Relaxed structures from a DFT study of interstitial H in amorphous In2O3 (in cells of 150 atoms)

They can include metastable forms and reference structures, such as a clean host or a free molecule. Learned potentials proposed many of the starting structures, and made any amorphous part.

A periodic cell (HIn60O90, charge +1), relaxed in r2SCAN:
151
Lattice="12.4864 0 0 0 12.4864 0 0 0 12.4864" pbc="T T T"
O 1.771 10.844 0.052
In 8.317 3.127 0.234
In 11.248 4.878 0.319
O 6.204 3.861 0.357
O 9.042 5.163 0.436
O 4.674 0.065 0.511
In 2.538 0.331 0.519
O 3.311 4.608 0.742
In 11.771 1.647 0.935
In 2.659 6.569 0.902
O 6.686 7.161 0.922
O 11.142 6.934 0.969
O 9.803 12.286 1.122
In 4.939 2.275 1.152
In 8.877 7.13 1.212
O 1.326 8.128 1.16
O 12.364 3.68 1.639
O 3.894 9.873 1.678
In 10.693 10.473 1.7
In 5.955 5.406 1.887
In 5.559 8.672 1.875
O 2.979 1.946 2.044
O 9.144 9.042 1.955
O 6.882 11.19 2.028
In 7.971 0.617 2.088
O 8.487 2.717 2.225
O 4.347 6.863 2.263
In 1.832 9.957 2.281
O 12.208 0.65 2.642
O 2.499 11.947 2.57
O 5.902 1.19 2.744
In 2.836 3.98 2.666
In 12.452 7.36 2.688
O 12.255 9.585 2.737
In 4.749 11.762 2.653
O 4.961 3.831 2.865
O 1.681 5.857 2.907
O 7.737 5.824 3.003
O 10.733 5.738 3.335
In 8.319 9.984 3.597
In 1.581 1.038 3.651
In 9.043 4.237 3.688
In 12.282 4.292 3.691
O 6.572 8.683 3.727
O 10.213 11.161 3.767
O 2.36 8.692 3.898
O 1.596 3.215 4.11
O 8.572 0.854 4.165
In 3.36 6.92 4.181
In 10.746 0.713 4.277
H 8.416 1.83 4.326
In 5.953 2.598 4.343
O 10.682 2.983 4.359
O 4.551 11.111 4.636
In 7.137 6.779 4.838
O 12.345 7.735 4.765
In 11.557 9.818 4.841
O 5.169 6.245 4.971
O 9.64 8.67 4.972
O 7.797 3.216 5.072
O 0.75 11.008 5.218
O 0.013 1.272 5.259
In 10.559 6.691 5.306
O 7.685 10.845 5.404
O 2.752 1.05 5.494
In 5.83 9.69 5.55
O 8.803 5.642 5.614
O 4.703 3.478 5.719
O 12.064 4.996 5.741
In 2.295 9.659 5.726
O 2.579 5.671 5.768
O 6.006 1.065 5.912
In 2.625 3.197 5.968
O 4.097 8.619 6.163
In 7.982 0.523 6.318
In 11.505 2.886 6.433
O 7.166 8.181 6.446
In 4.38 12.332 6.39
O 10.097 0.942 6.484
In 0.843 6.574 6.54
In 1.051 0.16 6.625
In 8.903 9.65 6.746
In 4.463 5.627 6.878
O 10.946 10.336 7.001
O 2.652 11.279 7.123
O 0.995 2.868 7.232
In 8.321 4.242 7.172
O 11.272 7.292 7.249
O 1.38 8.5 7.241
O 6.481 5.342 7.465
O 5.52 10.641 7.538
In 5.376 2.65 7.567
O 7.55 2.316 7.759
O 3.544 3.918 7.867
O 8.375 11.674 7.926
O 10.411 3.807 8.008
O 4.117 1.005 8.156
In 4.411 8.867 8.239
In 10.476 12.171 8.236
In 7.296 7.166 8.305
In 12.122 9.056 8.269
O 12.427 0.567 8.384
O 3.876 6.892 8.514
O 0.832 5.921 8.683
O 8.871 5.885 8.731
O 8.605 8.965 8.686
In 1.682 4.016 8.806
In 11.059 6.038 8.866
In 2.549 11.235 9.142
In 6.993 10.621 9.151
O 0.651 10.57 9.302
O 6.158 8.556 9.43
O 5.696 2.78 9.703
O 9.634 1.124 9.793
In 7.541 1.679 9.793
In 2.476 6.784 10.035
O 11.326 7.956 9.981
O 3.878 9.981 9.961
O 10.577 10.939 10.007
In 10.498 3.094 10.068
In 4.424 1.126 10.222
O 0.317 3.177 10.21
O 6.201 12.432 10.2
In 0.568 1.129 10.312
O 2.946 4.733 10.447
O 2.491 0.277 10.529
O 8.377 3.444 10.616
O 6.377 5.817 10.581
In 9.585 9.146 10.585
O 10.703 5.142 10.71
In 8.504 5.577 10.82
O 1.563 8.447 10.877
In 5.005 4.289 11.011
O 8.105 10.741 11.119
In 0.031 10.696 11.236
In 6.135 7.726 11.393
O 8.493 7.619 11.501
In 9.613 12.293 11.483
O 11.792 0.159 11.706
O 3.922 2.481 11.748
O 3.899 7.347 11.766
In 12.388 7.694 11.914
In 3.346 9.438 11.939
In 1.821 3.751 12.001
O 0.846 5.695 12.137
O 10.496 2.772 12.241
O 5.606 9.569 12.272
O 11.184 9.554 12.31
In 6.468 11.516 12.271
O 7.688 0.984 12.358
O 1.179 1.803 12.385

A periodic cell (HIn60O90, charge +1), relaxed in HSE06:
151
Lattice="12.4864 0 0 0 12.4864 0 0 0 12.4864" pbc="T T T"
O 1.787 10.852 0.018
In 8.323 3.13 0.243
In 11.244 4.886 0.316
O 6.205 3.849 0.379
O 9.045 5.176 0.432
O 4.671 0.053 0.535
In 2.548 0.32 0.528
O 3.28 4.595 0.73
In 11.806 1.677 0.915
In 2.664 6.56 0.889
O 6.693 7.164 0.933
O 11.159 6.934 0.976
O 9.798 12.236 1.111
In 4.934 2.268 1.157
In 8.876 7.143 1.181
O 1.347 8.122 1.171
O 12.346 3.694 1.645
O 3.901 9.867 1.692
In 10.691 10.449 1.705
In 5.955 5.397 1.886
In 5.55 8.653 1.884
O 2.977 1.934 2.045
O 9.156 9.02 1.977
O 6.886 11.209 2.017
In 7.981 0.612 2.082
O 8.519 2.706 2.216
O 4.35 6.846 2.255
In 1.856 9.94 2.309
O 12.206 0.703 2.635
In 2.823 3.966 2.648
O 2.489 11.939 2.57
O 5.907 1.202 2.739
In 12.466 7.356 2.674
O 12.274 9.589 2.729
In 4.765 11.762 2.654
O 4.939 3.832 2.861
O 1.7 5.858 2.892
O 7.693 5.796 3.032
O 10.702 5.697 3.343
In 1.581 1.04 3.645
In 8.335 9.96 3.613
In 9.029 4.228 3.688
In 12.254 4.263 3.696
O 6.57 8.694 3.728
O 10.233 11.152 3.768
O 2.386 8.696 3.933
O 1.595 3.219 4.104
O 8.589 0.852 4.157
In 3.33 6.891 4.154
In 10.753 0.711 4.271
H 8.427 1.822 4.306
In 5.945 2.594 4.338
O 10.673 2.971 4.383
O 4.597 11.147 4.64
O 12.324 7.713 4.733
In 7.104 6.769 4.847
In 11.566 9.802 4.833
O 5.131 6.289 4.996
O 9.663 8.677 4.984
O 7.784 3.215 5.051
O 0.013 1.248 5.256
In 10.548 6.678 5.292
O 0.751 10.965 5.255
O 7.706 10.837 5.399
O 2.738 1.04 5.491
O 8.785 5.656 5.623
In 5.842 9.71 5.557
O 4.689 3.462 5.707
O 12.055 4.989 5.727
O 2.564 5.697 5.768
In 2.297 9.64 5.768
O 6.025 1.065 5.908
In 2.618 3.18 5.964
O 4.116 8.689 6.217
In 7.994 0.543 6.315
In 11.493 2.881 6.435
O 7.179 8.191 6.431
In 4.387 12.345 6.396
O 10.104 0.945 6.495
In 0.82 6.556 6.534
In 1.05 0.139 6.612
In 8.913 9.664 6.738
In 4.438 5.654 6.886
O 10.941 10.331 7.021
O 0.981 2.876 7.221
In 8.31 4.271 7.174
O 11.258 7.261 7.242
O 1.333 8.482 7.223
O 2.658 11.291 7.15
In 5.383 2.678 7.548
O 6.472 5.38 7.453
O 5.56 10.659 7.559
O 7.548 2.358 7.752
O 3.522 3.94 7.838
O 8.386 11.7 7.917
O 10.403 3.807 8.012
O 4.156 1.049 8.122
In 10.477 12.173 8.245
In 7.315 7.194 8.282
In 4.459 8.89 8.267
In 12.098 9.03 8.261
O 12.455 0.506 8.39
O 3.878 6.924 8.51
O 0.825 5.915 8.677
O 8.855 5.895 8.744
O 8.613 8.99 8.673
In 1.671 4.023 8.786
In 11.047 6.035 8.871
In 7.019 10.652 9.15
In 2.488 11.183 9.159
O 6.19 8.552 9.443
O 0.619 10.497 9.35
O 5.694 2.801 9.681
O 9.621 1.139 9.802
In 7.536 1.708 9.774
In 2.496 6.772 10.021
O 11.311 7.955 9.98
O 3.851 9.97 9.963
O 10.55 10.965 10.039
In 10.487 3.1 10.073
In 4.427 1.134 10.181
O 0.327 3.165 10.191
O 6.211 12.466 10.207
In 0.585 1.132 10.297
O 2.951 4.724 10.434
O 2.499 0.284 10.465
O 8.372 3.446 10.637
O 6.369 5.806 10.639
In 9.579 9.155 10.574
O 10.691 5.138 10.704
In 8.49 5.578 10.823
O 1.582 8.389 10.895
In 5.014 4.269 11.023
O 8.085 10.748 11.108
In 0 10.728 11.263
In 6.132 7.727 11.404
O 8.503 7.625 11.497
In 9.592 12.311 11.492
O 11.797 0.193 11.691
O 3.963 2.462 11.738
O 3.909 7.348 11.78
In 12.395 7.692 11.909
In 3.343 9.425 11.941
In 1.815 3.76 11.971
O 0.826 5.678 12.14
O 10.509 2.786 12.239
O 11.196 9.543 12.314
O 5.599 9.565 12.281
In 6.462 11.513 12.277
O 7.706 0.978 12.378
O 1.213 1.807 12.373

A periodic cell (HIn60O90, charge +1), relaxed in r2SCAN:
151
Lattice="12.4864 0 0 0 12.4864 0 0 0 12.4864" pbc="T T T"
O 1.763 10.865 0.012
In 8.262 3.105 0.243
In 11.085 4.883 0.344
O 6.202 3.857 0.37
O 8.951 5.177 0.431
In 2.578 0.368 0.487
O 4.692 12.479 0.541
O 3.313 4.627 0.712
In 11.79 1.696 0.898
In 2.715 6.623 0.908
O 11.133 6.927 0.896
O 6.69 7.168 0.913
O 1.308 8.134 1.107
O 9.815 12.283 1.115
In 4.992 2.232 1.189
In 8.856 7.157 1.195
O 12.479 3.801 1.471
O 3.888 9.837 1.634
In 10.687 10.468 1.694
In 6.001 5.402 1.893
In 5.592 8.687 1.875
O 9.137 9.047 1.948
O 2.991 1.954 2.036
O 6.876 11.154 2.043
In 7.99 0.62 2.207
O 8.38 2.756 2.248
In 1.828 9.96 2.24
O 4.385 6.857 2.266
O 2.502 11.945 2.53
O 12.218 0.706 2.588
In 2.904 3.995 2.655
In 12.455 7.361 2.668
O 12.267 9.564 2.696
In 4.744 11.736 2.661
O 5.888 1.153 2.79
O 5.008 3.82 2.863
O 1.714 5.869 2.876
O 7.777 5.814 3.01
O 10.85 5.816 3.276
In 1.591 1.047 3.605
In 12.335 4.346 3.636
In 8.317 10.026 3.587
O 6.583 8.669 3.723
O 10.266 11.13 3.734
In 8.983 4.154 3.754
O 2.396 8.703 3.859
O 1.608 3.24 4.067
O 8.632 0.752 4.167
In 10.707 0.753 4.2
In 3.381 6.931 4.178
O 10.722 3.052 4.27
In 6.012 2.584 4.36
O 4.518 11.073 4.635
In 7.155 6.778 4.835
O 12.389 7.757 4.765
In 11.583 9.827 4.806
O 5.179 6.258 4.978
O 9.673 8.693 4.968
O 12.481 1.282 5.175
O 7.73 3.338 5.218
O 0.771 11.02 5.161
In 10.59 6.719 5.268
O 7.642 10.83 5.383
O 2.763 1.062 5.451
O 8.848 5.679 5.601
In 5.82 9.664 5.554
O 4.697 3.478 5.692
O 12.101 4.997 5.722
In 2.299 9.66 5.693
O 2.582 5.686 5.755
O 5.998 1.073 5.941
In 2.616 3.204 5.936
In 8.057 0.689 6.203
O 4.083 8.602 6.196
In 11.485 2.939 6.381
O 7.197 8.198 6.425
In 4.39 12.314 6.379
In 1.054 0.203 6.545
In 0.857 6.592 6.548
O 10.191 1.087 6.564
In 8.895 9.715 6.699
In 4.451 5.657 6.89
O 10.943 10.403 6.978
O 2.634 11.28 7.079
O 0.973 2.754 7.221
In 8.288 4.309 7.175
O 11.262 7.283 7.239
O 1.34 8.537 7.217
In 5.347 2.634 7.533
O 6.467 5.428 7.477
O 5.504 10.638 7.533
O 7.552 2.365 7.74
O 3.503 3.922 7.818
O 8.384 11.774 7.85
O 10.428 3.882 8.016
O 4.07 0.98 8.157
In 12.04 9.069 8.195
In 10.483 12.226 8.224
In 7.301 7.239 8.288
In 4.348 8.892 8.281
O 0.155 0.261 8.476
O 3.819 6.899 8.547
O 0.829 5.884 8.67
O 8.854 5.933 8.743
O 8.604 9.051 8.663
In 1.65 3.966 8.768
In 11.055 6.021 8.856
In 7.011 10.676 9.094
In 2.451 11.376 9.074
O 6.138 8.592 9.425
O 0.788 10.227 9.475
In 7.543 1.694 9.722
O 5.677 2.777 9.657
O 9.648 1.153 9.79
O 3.788 10.094 9.926
O 11.33 7.969 9.962
O 10.619 10.978 9.985
In 10.463 3.13 10.066
In 2.499 6.6 10.121
H 1.378 9.08 10.114
In 4.455 1.099 10.212
O 0.231 3.218 10.187
O 6.251 12.45 10.189
In 0.601 1.212 10.308
O 2.948 4.535 10.432
O 2.491 0.313 10.55
O 8.351 3.442 10.618
O 6.328 5.792 10.619
In 9.588 9.175 10.569
O 10.677 5.17 10.736
In 8.451 5.584 10.808
O 1.641 8.398 10.827
In 5 4.216 11.052
O 8.139 10.772 11.098
In 12.447 10.835 11.262
In 6.13 7.725 11.377
O 8.48 7.64 11.47
In 9.578 12.347 11.497
O 11.758 0.274 11.667
O 4.026 2.376 11.802
O 3.909 7.406 11.752
O 1.073 5.895 11.9
In 12.37 7.72 11.887
In 3.45 9.539 11.93
In 1.715 3.842 12.072
O 10.438 2.797 12.278
O 5.655 9.587 12.251
O 11.187 9.572 12.287
In 6.52 11.528 12.299
O 7.679 0.971 12.428
O 1.2 1.846 12.358

A periodic cell (HIn60O90, charge +1), relaxed in HSE06:
151
Lattice="12.4864 0 0 0 12.4864 0 0 0 12.4864" pbc="T T T"
In 8.26 3.093 0.253
In 11.047 4.885 0.348
O 6.202 3.83 0.392
O 8.929 5.189 0.43
In 2.591 0.359 0.491
O 4.694 12.449 0.57
O 3.279 4.609 0.688
In 11.826 1.72 0.864
In 2.714 6.61 0.897
O 11.122 6.926 0.862
O 6.703 7.161 0.922
In 8.864 7.198 1.104
O 1.312 8.115 1.129
O 9.826 12.242 1.099
In 5 2.206 1.196
O 12.472 3.824 1.441
O 3.893 9.818 1.645
In 10.695 10.448 1.695
In 6.009 5.378 1.886
In 5.572 8.645 1.886
O 2.997 1.931 2.035
O 9.154 9.03 1.952
O 6.898 11.17 2.044
In 8.005 0.605 2.22
O 8.422 2.727 2.24
O 4.388 6.822 2.251
In 1.85 9.934 2.274
O 2.495 11.928 2.533
O 12.226 0.771 2.575
In 2.895 3.971 2.623
In 12.452 7.352 2.666
O 12.284 9.558 2.691
In 4.762 11.726 2.667
O 5.897 1.155 2.797
O 4.987 3.81 2.858
O 1.743 5.858 2.866
O 7.718 5.729 3.067
O 10.92 5.847 3.262
In 1.6 1.044 3.601
In 12.328 4.332 3.638
In 8.324 9.991 3.582
O 6.577 8.653 3.714
O 10.289 11.116 3.724
In 8.94 4.097 3.78
O 2.442 8.707 3.898
O 1.609 3.242 4.053
In 3.345 6.886 4.149
O 8.676 0.739 4.173
In 10.732 0.749 4.173
O 10.716 3.065 4.278
In 5.974 2.575 4.364
O 4.566 11.101 4.641
In 7.118 6.747 4.845
O 12.393 7.753 4.762
In 11.594 9.812 4.798
O 5.133 6.3 5.012
O 9.704 8.692 4.973
O 12.48 1.256 5.171
O 7.711 3.28 5.24
O 0.775 10.977 5.2
In 10.59 6.71 5.254
O 7.65 10.791 5.353
O 2.749 1.058 5.451
O 8.85 5.657 5.585
In 5.831 9.666 5.557
O 4.676 3.467 5.688
O 12.089 4.991 5.715
In 2.302 9.634 5.74
O 2.561 5.71 5.767
O 6.014 1.082 5.947
In 2.607 3.198 5.932
In 8.086 0.804 6.204
O 4.104 8.663 6.262
In 11.479 2.946 6.391
O 7.22 8.192 6.398
In 4.409 12.32 6.388
In 1.054 0.178 6.533
In 0.832 6.583 6.549
O 10.206 1.138 6.602
In 8.905 9.741 6.672
In 4.42 5.696 6.913
O 10.937 10.406 6.999
O 2.648 11.293 7.098
O 0.964 2.784 7.209
In 8.277 4.344 7.186
O 11.245 7.259 7.238
O 1.305 8.522 7.22
In 5.344 2.662 7.524
O 6.463 5.475 7.453
O 5.544 10.652 7.554
O 7.546 2.42 7.756
O 3.487 3.949 7.8
O 8.395 11.825 7.812
O 10.42 3.901 8.031
O 4.111 1.016 8.126
In 12.019 9.052 8.187
In 10.48 12.237 8.229
In 7.322 7.277 8.263
In 4.395 8.911 8.319
O 0.157 0.26 8.46
O 3.811 6.928 8.568
O 8.602 9.099 8.636
O 0.815 5.883 8.672
In 1.641 3.981 8.755
O 8.829 5.948 8.756
In 11.039 6.017 8.863
In 7.048 10.726 9.075
In 2.408 11.327 9.083
O 6.169 8.58 9.439
O 0.745 10.213 9.489
O 5.669 2.796 9.645
In 7.535 1.721 9.717
O 9.63 1.166 9.808
O 3.767 10.084 9.938
O 11.306 7.974 9.956
O 10.598 11.005 10.007
In 10.456 3.133 10.072
In 2.495 6.6 10.123
H 1.35 9.065 10.13
In 4.461 1.099 10.172
O 0.231 3.203 10.172
O 6.267 12.481 10.19
In 0.619 1.209 10.287
O 2.939 4.525 10.427
O 2.502 0.317 10.493
In 9.579 9.192 10.542
O 8.345 3.439 10.642
O 10.657 5.165 10.735
O 6.303 5.771 10.688
In 8.42 5.574 10.805
O 1.623 8.389 10.828
In 4.986 4.186 11.072
O 8.127 10.782 11.082
In 12.438 10.847 11.274
O 8.479 7.647 11.44
In 6.113 7.72 11.382
In 9.574 12.354 11.503
O 11.777 0.292 11.648
O 4.079 2.33 11.8
O 3.895 7.425 11.762
O 1.085 5.914 11.877
In 12.368 7.723 11.881
In 3.457 9.546 11.943
In 1.675 3.864 12.047
O 1.236 1.852 12.338
O 10.439 2.802 12.281
O 5.657 9.579 12.268
O 11.201 9.57 12.284
In 6.529 11.52 12.313
O 7.688 0.954 12.463
O 1.781 10.877 12.473

A periodic cell (HIn60O90, charge +1), relaxed in r2SCAN:
151
Lattice="12.4864 0 0 0 12.4864 0 0 0 12.4864" pbc="T T T"
O 1.764 10.839 0.057
In 8.328 3.137 0.304
In 11.251 4.889 0.322
O 6.208 3.829 0.403
O 4.669 0.063 0.493
In 2.527 0.329 0.522
O 9.036 5.169 0.456
O 3.322 4.604 0.735
In 11.777 1.66 0.941
In 2.659 6.563 0.888
O 11.132 6.949 0.921
O 6.728 7.129 0.931
In 8.907 7.159 1.113
O 9.78 12.303 1.126
In 4.937 2.249 1.188
O 1.32 8.108 1.164
O 12.396 3.692 1.624
O 3.894 9.854 1.654
In 10.743 10.528 1.698
In 5.962 5.384 1.922
In 5.555 8.637 1.853
O 9.199 9.05 1.854
O 6.846 11.184 1.951
In 7.947 0.581 2.122
O 2.963 1.93 2.052
O 4.352 6.838 2.238
O 8.46 2.649 2.296
In 1.843 9.939 2.277
O 12.207 0.634 2.63
In 4.748 11.735 2.636
O 2.506 11.932 2.566
In 2.838 3.963 2.66
In 12.427 7.338 2.678
O 12.274 9.564 2.718
O 5.89 1.165 2.788
O 4.956 3.796 2.898
O 1.701 5.845 2.901
O 7.679 5.669 3.12
O 10.81 5.785 3.315
In 8.386 9.762 3.557
In 1.589 1.016 3.663
In 12.288 4.291 3.68
O 6.572 8.591 3.689
In 8.986 4.118 3.808
O 10.279 11.131 3.765
O 2.418 8.704 3.898
O 1.594 3.211 4.11
In 3.325 6.886 4.148
O 8.506 0.557 4.231
In 10.732 0.719 4.261
O 10.688 2.965 4.328
In 5.975 2.579 4.389
H 8.266 12.107 4.52
O 4.564 11.124 4.635
O 12.399 7.734 4.769
In 11.634 9.822 4.826
In 7.1 6.685 4.924
O 5.114 6.246 4.963
O 9.717 8.668 4.958
O 0.021 1.255 5.239
O 7.699 10.791 5.203
O 0.818 11.021 5.191
O 7.795 3.149 5.3
In 10.59 6.695 5.291
O 2.786 1.07 5.503
In 5.849 9.681 5.489
O 8.859 5.61 5.614
O 12.069 4.982 5.74
In 2.344 9.661 5.729
O 4.731 3.507 5.755
O 2.566 5.661 5.781
O 6.015 1.118 6.024
In 2.643 3.232 5.957
O 4.141 8.629 6.192
In 8.081 1.097 6.396
In 11.533 2.92 6.446
O 7.248 8.248 6.375
In 4.421 12.329 6.412
O 10.183 1.128 6.525
In 0.847 6.588 6.544
In 1.083 0.177 6.619
In 8.925 9.8 6.654
In 4.455 5.675 6.896
O 10.977 10.404 6.965
O 2.68 11.282 7.121
O 1.022 2.867 7.23
O 11.282 7.297 7.247
O 1.38 8.52 7.229
In 8.331 4.37 7.278
O 6.532 5.565 7.35
O 5.572 10.656 7.501
In 5.318 2.65 7.629
O 8.383 11.824 7.749
O 7.524 2.499 7.936
O 3.552 3.956 7.886
O 10.438 3.88 8.045
O 4.075 0.987 8.204
In 12.116 9.085 8.241
In 10.471 12.226 8.223
In 7.378 7.323 8.262
In 4.455 8.903 8.256
O 12.447 0.568 8.38
O 3.885 6.931 8.531
O 8.64 9.117 8.618
O 0.841 5.929 8.687
In 1.681 4.018 8.814
O 8.873 5.97 8.759
In 11.081 6.051 8.88
In 7.055 10.731 9.07
In 2.556 11.261 9.135
O 0.666 10.568 9.294
O 6.209 8.61 9.432
O 9.616 1.159 9.793
O 5.643 2.789 9.765
In 7.502 1.719 9.942
In 2.479 6.789 10.033
O 11.324 7.991 9.966
O 3.888 10.012 9.964
O 10.583 10.983 9.98
In 10.488 3.118 10.087
O 0.3 3.188 10.213
O 6.188 12.44 10.2
In 0.557 1.141 10.311
In 4.398 1.117 10.273
O 2.927 4.731 10.46
O 2.465 0.268 10.556
O 6.351 5.79 10.63
In 9.591 9.191 10.558
O 8.382 3.478 10.674
O 10.691 5.169 10.726
In 8.479 5.585 10.829
O 1.573 8.455 10.877
In 4.965 4.29 11.091
O 8.116 10.78 11.077
In 0.042 10.715 11.22
O 8.489 7.646 11.449
In 6.129 7.717 11.374
In 9.618 12.322 11.484
O 11.784 0.17 11.712
O 3.893 2.469 11.795
O 3.9 7.346 11.757
In 12.394 7.717 11.903
In 3.348 9.442 11.93
In 1.8 3.755 12.017
O 0.844 5.704 12.136
O 7.697 1.023 12.31
O 10.49 2.789 12.27
O 5.614 9.54 12.266
O 11.188 9.588 12.295
In 6.466 11.492 12.252
O 1.169 1.805 12.384

A periodic cell (HIn60O90, charge +1), relaxed in HSE06:
151
Lattice="12.4864 0 0 0 12.4864 0 0 0 12.4864" pbc="T T T"
O 1.769 10.847 0.025
In 8.334 3.144 0.308
In 11.247 4.907 0.316
O 6.207 3.821 0.421
O 4.65 0.056 0.505
In 2.53 0.318 0.525
O 9.031 5.188 0.454
O 3.292 4.589 0.719
In 11.811 1.7 0.922
In 2.661 6.551 0.881
O 11.132 6.962 0.886
O 6.753 7.127 0.95
In 8.929 7.205 1.026
O 9.761 12.254 1.119
In 4.925 2.244 1.186
O 1.329 8.093 1.182
O 12.376 3.711 1.626
O 3.893 9.837 1.652
In 10.732 10.513 1.718
In 5.966 5.373 1.928
In 5.551 8.618 1.86
O 9.207 9.037 1.882
O 6.817 11.224 1.901
O 2.954 1.917 2.049
In 7.946 0.567 2.112
O 4.359 6.82 2.228
O 8.489 2.62 2.278
In 1.862 9.918 2.303
O 12.2 0.688 2.62
In 2.823 3.949 2.639
In 4.754 11.734 2.628
O 2.494 11.92 2.565
In 12.426 7.336 2.679
O 12.287 9.561 2.715
O 5.888 1.177 2.776
O 4.927 3.791 2.889
O 1.729 5.841 2.888
O 7.598 5.573 3.214
O 10.89 5.837 3.305
In 8.417 9.67 3.611
In 1.587 1.019 3.654
In 12.274 4.28 3.681
O 6.565 8.596 3.689
In 8.936 4.053 3.829
O 10.316 11.118 3.783
O 2.455 8.717 3.934
O 1.59 3.215 4.102
In 3.294 6.866 4.123
O 8.535 0.536 4.219
In 10.742 0.716 4.252
O 10.674 2.975 4.334
In 5.939 2.561 4.382
H 8.31 12.09 4.506
O 4.618 11.157 4.634
O 12.412 7.74 4.777
In 11.656 9.81 4.832
O 5.063 6.298 4.996
In 7.064 6.61 5
O 9.754 8.657 4.992
O 0.016 1.241 5.234
O 7.731 10.767 5.194
O 0.827 10.993 5.232
O 7.756 3.117 5.295
In 10.604 6.677 5.285
O 2.77 1.063 5.496
In 5.863 9.688 5.485
O 8.888 5.572 5.614
O 4.71 3.495 5.741
O 12.067 4.971 5.735
O 2.544 5.68 5.784
In 2.343 9.646 5.773
In 2.633 3.222 5.95
O 6.021 1.115 6.019
O 4.158 8.7 6.244
In 8.083 1.115 6.386
In 11.526 2.925 6.446
O 7.27 8.244 6.355
In 4.427 12.33 6.422
O 10.182 1.151 6.536
In 0.834 6.586 6.548
In 1.087 0.171 6.608
In 8.942 9.819 6.659
In 4.423 5.699 6.904
O 10.976 10.403 6.992
O 1.014 2.872 7.223
O 1.354 8.514 7.241
O 2.684 11.297 7.157
In 8.342 4.384 7.295
O 6.547 5.606 7.278
O 11.277 7.27 7.251
O 5.612 10.669 7.517
In 5.328 2.67 7.603
O 8.4 11.846 7.74
O 7.526 2.525 7.929
O 3.541 3.977 7.861
O 10.439 3.887 8.055
O 4.111 1.034 8.164
In 7.397 7.351 8.244
In 12.096 9.066 8.241
In 10.471 12.242 8.232
In 4.498 8.926 8.282
O 12.471 0.517 8.383
O 3.894 6.957 8.529
O 8.639 9.143 8.609
O 0.841 5.926 8.687
In 1.676 4.027 8.794
O 8.852 5.977 8.766
In 11.077 6.051 8.89
In 7.078 10.769 9.065
In 2.485 11.192 9.159
O 6.232 8.593 9.441
O 0.618 10.507 9.355
O 5.643 2.807 9.739
O 9.605 1.18 9.797
In 7.494 1.744 9.94
In 2.503 6.776 10.025
O 11.306 7.998 9.967
O 3.866 9.999 9.97
O 10.549 11.022 10.013
In 10.48 3.125 10.094
In 4.391 1.128 10.223
O 0.31 3.18 10.192
O 6.183 12.467 10.203
In 0.571 1.148 10.294
O 2.934 4.722 10.445
O 2.467 0.274 10.491
In 9.585 9.215 10.541
O 8.379 3.486 10.685
O 10.676 5.169 10.718
O 6.344 5.78 10.67
In 8.466 5.584 10.827
O 1.597 8.403 10.893
In 4.972 4.268 11.098
O 8.089 10.791 11.059
In 12.484 10.761 11.259
In 6.119 7.71 11.383
O 8.491 7.658 11.419
In 9.589 12.348 11.494
O 11.778 0.219 11.699
O 3.931 2.454 11.777
O 3.907 7.339 11.771
In 12.405 7.728 11.896
In 3.343 9.425 11.937
In 1.792 3.767 11.986
O 0.828 5.692 12.134
In 6.442 11.487 12.242
O 7.724 1.037 12.292
O 10.501 2.813 12.269
O 5.609 9.525 12.273
O 11.186 9.59 12.306
O 1.2 1.813 12.368
